Simulation summary

Formula & Space group & System & Method & Remark & Result \\
\hline
KBr3 (10-10) surface & No. 166 & 10.7 Å slab & DFT (PBEsol) & - & electron affinity 4.19 eV \\
LiTl & Pm-3m & (110) surface, 12.1 Å film & HSE06 hybrid DFT & - & calculated band gap 0.00 eV \\
SrIrZnO5 & No. 15 & - & HSE06 hybrid DFT & - & density of states within about 0.4 eV of the Fermi level 0.009 states/eV per atom; largest spin moment on one atom 1.385 μB \\
Sn2WMo2S10 & Cm & sheet, 1 layer & HSE06+D3 & - & calculated smallest direct gap 0.998 eV \\
MoNi5 & P-62m & (10-10) surface, 15.1 Å film & DFT-LDA & doubtful: it includes the strain energy of another functional's geometry & surface energy 3.05 J/m2 \\
alpha-Cu3V2O8 & No. 2 & C_O (site 2 of 4), 1 out of 16 & optPBE-vdW & doubtful: it includes the strain energy of another functional's geometry & substitution energy 3.79 eV \\
NaScAsPO7 & No. 1 & - & MACE-MPA-0 (machine-learned potential) & - & shear modulus (Hill average) 47.17 GPa; Young's modulus (Hill average) 121.8 GPa; highest zone-centre vibration of the computed cell 1022 cm⁻¹; energy of mixing from NaScAs2O7 and NaScP2O7 in the C2 structure -1.158 meV/atom; Poisson's ratio (Hill average) 0.291; longitudinal speed of sound in a polycrystal 6.911 km/s \\
In3GaSe4 & No. 8 & isolated sheet, 1 ML & TASK & doubtful & electron affinity 3.53 eV \\
Cd3Zn2Se3Te2 & P1 & - & r²SCAN+D3(BJ) & - & calculated widest gap near the Fermi level 0.946 eV; calculated gap between filled and empty levels 0.946 eV \\
Ga4AlN2P3 & - & (11-20) film, about 7 Å thick (on the ordered crystal's own axes) & TM & - & ionization energy 5.46 eV \\
In4Ga2AsSb5 & No. 156 & Sn_In (site 2 of 4), 1 out of 12 & r2SCAN meta-GGA & - & lattice constant a 4.489 Å; lattice constant c 22.12 Å; mean distance from the doped site to its 4 nearest neighbours 2.839 Å; change in volume per atom 0.506 % \\
Sr4CaS5 & I4/mmm & (100) surface, 6.3 Å film & HISS & - & calculated smallest direct gap 2.518 eV \\
Ag8Cu & No. 12 & - & vdW-DF3-opt2 & - & calculated band gap 0.00 eV \\
CaInCl3 & No. 63 & neutral H_i, supercell size: 30 atoms & Hartree-Fock & doubtful & calculated widest gap near the Fermi level 7.275 eV \\
Sc2Te3 (010) surface & No. 71 & 8.7 Å slab & HISS & doubtful: it includes the strain energy of another functional's geometry & surface energy 0.31 J/m2 \\
Sc4Rh8Zn2InGe & No. 12 & - & DFT (PBEsol) & - & volume 14.9 Å³/atom \\